First-principles data

calcium indate (CaIn2O4) (Fd-3m) by r2SCAN+rVV10 => ρ_calc 5.59 g/cm^3, decomposition energy (negative if stable) 34 meV per atom, E_coh 5.00 eV per atom
Hf16Al24C32Cl (P3m1), no spin by r²SCAN => ρ_calc 7.20 g/cm^3, E_coh 6.47 eV per atom, total density of states (TDOS) at EF 0.101 per eV per atom
half-Heusler MnCoSb (F-43m) by r²SCAN => ρ_calc 7.84 g/cm^3, decomposition energy (negative if stable) 48 meV per atom, E_coh 3.64 eV per atom, total density of states (TDOS) at EF 0.68 per eV per atom
Hf2ZrIrN (Cmcm) by r2SCAN+rVV10 => ρ_calc 13.27 g/cm^3, decomposition energy (negative if stable) 12 meV per atom, E_coh 7.67 eV per atom, total density of states (TDOS) at EF 0.42 per eV per atom
Ca7FeTa32O88 (C2) by r²SCAN => ρ_calc 7.60 g/cm^3, decomposition energy (negative if stable) 7 meV per atom, E_coh 7.26 eV per atom
TaMo2 (I4/mmm) by r2SCAN+rVV10 => ρ_calc 12.74 g/cm^3, decomposition energy (negative if stable) -7 meV per atom, E_coh 6.97 eV per atom, total density of states (TDOS) at EF 0.37 per eV per atom
Zn2Si2AsP3 (C2) by r²SCAN => ρ_calc 3.77 g/cm^3, decomposition energy (negative if stable) 4 meV per atom, E_coh 3.53 eV per atom
ScGeTe4 (Cmc21) by r2SCAN+rVV10 => ρ_calc 5.85 g/cm^3, decomposition energy (negative if stable) 52 meV per atom, E_coh 3.62 eV per atom, total density of states (TDOS) at EF 0.29 per eV per atom
NaTaN2 (R-3m) by r2SCAN+rVV10 => ρ_calc 8.18 g/cm^3, decomposition energy (negative if stable) -174 meV per atom, E_coh 5.93 eV per atom
Hf2ZrGaN (Cmcm) by r²SCAN => ρ_calc 10.67 g/cm^3, decomposition energy (negative if stable) 5 meV per atom, E_coh 6.39 eV per atom, total density of states (TDOS) at EF 0.48 per eV per atom
Cs2AlHF4 (Pnma) by r²SCAN => ρ_calc 4.37 g/cm^3, decomposition energy (negative if stable) 23 meV per atom, E_coh 4.21 eV per atom
Y7BiMn8Te8O48 (P-1) by r2SCAN+U => ρ_calc 5.63 g/cm^3, decomposition energy (negative if stable) 2 meV per atom